DFT results

Within B3PW91, the point defect P_O (site 2 of 4) in BiIO4 in Pca21, No. 29 (1-in-16 replacement) (remark: doubtful) is found to have a calculated largest energy gap near the Fermi level of 1.361 eV. When undoped BiIO4 (orthorhombic, Pca21) is measured, the optical gap is 3.13 eV (powder, indirect, Tauc plot, UV-vis diffuse reflectance).
The (100) surface plane of Hf6MoAl in I4/mmm, No. 139 (4.5-Å-thick slab) was studied in r²SCAN, where its N(E) within ~0.2 eV of EF equals 1.008 states/eV per atom.
The point defect Ag_Ru in MgRu2Ge2 in I4/mmm, No. 139 (1-in-10 replacement) was studied in r2SCAN+rVV10, where its N(E) within ~0.4 eV of EF equals 0.378 states/eV per atom.
Within HSE06, NaLiZnTe2 in P3m1, No. 156 is found to have an E_f of -0.91 eV atom⁻¹.
Ta3Ru4Al in R-3m was studied in HSE06, where its N(E) within ~0.4 eV of EF equals 0.559 states/eV per atom.
SrRu2SiP in I4mm was studied in PBEsol, where its N(E) within ~0.4 eV of EF equals 0.442 states/eV per atom.
The point defect Zn_Ga in La2Ni2Ga in C2/c, No. 15 (1-in-6 replacement) was studied in BEEF-vdW (remark: doubtful: it includes the strain energy of another functional's geometry), where its substitution energy equals 0.57 eV.
Within MS-PBEl, the point defect Rh_Pt in Pt2Sn3 in P63/mmc, No. 194 (with 8.33% rhodium) (remark: doubtful) is found to have a N(E) within ~0.4 eV of EF of 0.296 states/eV per atom.
The point defect Rh_Cu in stannite-type Cu2ZnGeS4 (1-in-8 replacement) was studied in PBEsol (remark: doubtful), where its substitution energy equals 1.61 eV.
Within PBEsol+DMFT, TaNb2Si6 in C222, No. 21 is found to have a highest long-lived on-site d-electron moment in the paramagnetic (PM) phase of 0.058 μB, a largest equal-time local magnetic moment of any d shell of 1.710 μB and a quasiparticle mass enhancement of 1.043.
The (010) surface plane of Sn2Si3C4Ge in Imm2, No. 44 (6.9-Å-thick slab) was studied in r²SCAN, where its work function equals 4.87 eV.
The (0001) surface plane of Co2Se3 in R-3c, No. 167 (10.3-Å-thick slab) was studied in r²SCAN, where its EA equals 4.79 eV.
The point defect S_O (5-fold site) in Sr2NiPoO6 in C2/m, No. 12 (1-in-18 replacement) was studied in PBEsol (remark: doubtful: it includes the strain energy of another functional's geometry), where its substitution energy equals 2.26 eV.
The (100) surface plane of Ag2Sn in I4/mmm, No. 139 (9.1-Å-thick slab) was studied in LDA, where its calculated band gap equals 0.00 eV.
The point defect O_i^{0} in Sc5As4Se in Immm, No. 71 (30 atoms per supercell) was studied in r²SCAN, where its N(E) within ~0.4 eV of EF equals 0.141 states/eV per atom.
Within r²SCAN, the point defect S_Se (site 2 of 3) in HgZn2Se3 in Cc, No. 9 (1-in-18 replacement) is found to have a cell length a of 7.109 Å, a unit-cell parameter b of 12.37 Å, a length of lattice vector c of 7.091 Å, a mean dopant–neighbour distance over the 4 closest atoms of 2.423 Å and a change in average atomic volume of -0.782 %.